DFT results

With r²SCAN+rVV10, we obtain for Rb2MnS2 (Ibam) (at 300 K) a lattice thermal conductivity within one 100 nm grain (a) of 0.95 W/(m K), a lattice thermal conductivity within one 100 nm grain (b) of 0.61 W/(m K) and a lattice thermal conductivity within one 100 nm grain (c) of 1.9 W/(m K).

Calculations on marcasite-type RuTe2 (300 K) with r2SCAN meta-GGA yield a lattice thermal conductivity within one 100 nm grain (a) of 12 W/(m K), a lattice thermal conductivity within one 100 nm grain (b) of 11 W/(m K) and a lattice thermal conductivity within one 100 nm grain (c) of 14 W/(m K).

Calculations on SrCoP2O7 (#14) (300 K) with r²SCAN+U yield a lattice thermal conductivity within one 100 nm grain (a) of 2.2 W/(m K), a lattice thermal conductivity within one 100 nm grain (b) of 2.0 W/(m K) and a lattice thermal conductivity within one 100 nm grain (c) of 1.8 W/(m K).

With r2SCAN meta-GGA, we obtain for Co3InSnS2 (R-3m) (at 300 K) a lattice thermal conductivity within one 100 nm grain (a) of 4.7 W/(m K), a lattice thermal conductivity within one 100 nm grain (b) of 4.7 W/(m K) and a lattice thermal conductivity within one 100 nm grain (c) of 2.5 W/(m K).

Calculations on alpha-MnF4 (300 K) with r²SCAN+U yield a lattice thermal conductivity within one 100 nm grain (a) of 2.5 W/(m K), a lattice thermal conductivity within one 100 nm grain (b) of 2.5 W/(m K) and a lattice thermal conductivity within one 100 nm grain (c) of 0.74 W/(m K).

With r²SCAN+U, we obtain for SrCaFe(PO4)2 (#2) (600 K) a lattice thermal conductivity within one 100 nm grain (a) of 1.2 W/(m K), a lattice thermal conductivity within one 100 nm grain (b) of 1.3 W/(m K) and a lattice thermal conductivity within one 100 nm grain (c) of 1.2 W/(m K).

Calculations on YbB2O4 (Pbcn) (at 300 K) with r2SCAN meta-GGA yield a lattice thermal conductivity within one 100 nm grain (a) of 1.5 W/(m K), a lattice thermal conductivity within one 100 nm grain (b) of 7.6 W/(m K) and a lattice thermal conductivity within one 100 nm grain (c) of 1.1 W/(m K).

Calculations on ilmenite-type LiNbO3 (R-3) (at 300 K) with r2SCAN meta-GGA yield a lattice thermal conductivity within one 100 nm grain (a) of 2.8 W/(m K), a lattice thermal conductivity within one 100 nm grain (b) of 2.8 W/(m K) and a lattice thermal conductivity within one 100 nm grain (c) of 2.0 W/(m K).

With r²SCAN+rVV10, we obtain for MnZrTe3 (#11) (600 K) a lattice thermal conductivity within one 100 nm grain (a) of 0.56 W/(m K), a lattice thermal conductivity within one 100 nm grain (b) of 0.98 W/(m K) and a lattice thermal conductivity within one 100 nm grain (c) of 0.92 W/(m K).

With r2SCAN meta-GGA, we obtain for La6TeO12 (#148) (600 K) a lattice thermal conductivity within one 100 nm grain (a) of 1.9 W/(m K), a lattice thermal conductivity within one 100 nm grain (b) of 1.9 W/(m K) and a lattice thermal conductivity within one 100 nm grain (c) of 2.1 W/(m K).

With r2SCAN meta-GGA, we obtain for SrZn(SeO4)2 (R-3) (at 300 K) a lattice thermal conductivity within one 100 nm grain (a) of 1.2 W/(m K), a lattice thermal conductivity within one 100 nm grain (b) of 1.2 W/(m K) and a lattice thermal conductivity within one 100 nm grain (c) of 1.0 W/(m K).

Calculations on BaYbSi4N7 (P63mc) (at 300 K) with r2SCAN meta-GGA yield a lattice thermal conductivity within one 100 nm grain (a) of 5.3 W/(m K), a lattice thermal conductivity within one 100 nm grain (b) of 5.3 W/(m K) and a lattice thermal conductivity within one 100 nm grain (c) of 5.7 W/(m K).

Calculations on AgCrOF4 (#2) (300 K) with r²SCAN+U (remark: metallic, and in good metals electrons carry most of the heat; the lattice part leaves out scattering by electrons, so may be too high) yield a lattice thermal conductivity within one 100 nm grain (a) of 3.9 W/(m K), a lattice thermal conductivity within one 100 nm grain (b) of 2.0 W/(m K) and a lattice thermal conductivity within one 100 nm grain (c) of 3.0 W/(m K).

Calculations on ZnMnSeS (#160) (300 K) with r2SCAN meta-GGA yield a lattice thermal conductivity within one 100 nm grain (a) of 7.0 W/(m K), a lattice thermal conductivity within one 100 nm grain (b) of 7.0 W/(m K) and a lattice thermal conductivity within one 100 nm grain (c) of 5.3 W/(m K).

With r2SCAN meta-GGA, we obtain for La3NS3 (#62) (300 K) a lattice thermal conductivity within one 100 nm grain (a) of 0.97 W/(m K), a lattice thermal conductivity within one 100 nm grain (b) of 2.9 W/(m K) and a lattice thermal conductivity within one 100 nm grain (c) of 1.0 W/(m K).

Calculations on ZnGa2TeSe3 (#1) (300 K) with r²SCAN+rVV10 yield a lattice thermal conductivity within one 100 nm grain (a) of 3.6 W/(m K), a lattice thermal conductivity within one 100 nm grain (b) of 3.6 W/(m K) and a lattice thermal conductivity within one 100 nm grain (c) of 4.3 W/(m K).